{"compound": "Co3InC", "space_group": "Pm-3m", "system": "(110) surface", "method": "r2SCAN meta-GGA", "work function [eV]": 4.33}
{"compound": "BiSc₆Te₄(001) slab", "space_group": "Cmcm", "method": "r2SCAN meta-GGA", "work function [eV]": 2.87}